hydroxylated α-Al2O3(0001), with 5.1 terminal OH and 5.1 bridging OH per nm², Cl atom (bonded to Al of the surface) of reacted BCl3 (split into BCl2 (on O) and Cl (on Al)), coverage 0.73 per nm²
functional: r2SCAN+rVV10
remark: other products may be lower
bond length Cl-Al (to the surface): 2.11 Å
height above the adsorbate-free surface's top heavy atom: 0.4 Å